At the DD-PBE0 on HSE06 geometries level, the Ge_Al–N_i complex in AlN (charge +1, spin 1/2, about Cs symmetry, nucleus: Al with 5 N at 1.91 to 2.22 Å, 3.22 Å from the atom with the most spin) shows an e²qQ/h of ²⁷Al of -5.17 MHz and a spin-up minus spin-down electron count in the atom's Voronoi cell of -0.003 electrons.
At the DD-PBE0 on HSE06 geometries level, the C_O–Ga_Al complex in α-Al2O3 (charge 0, spin 1, about C1 symmetry, nucleus: Al with 5 O at 1.85 to 1.99 Å and 1 C at 1.94 Å, 1.94 Å from the atom with the most spin) shows an e²qQ/h of ²⁷Al of -9.40 MHz and a spin-up minus spin-down electron count in the atom's Voronoi cell of 0.037 electrons.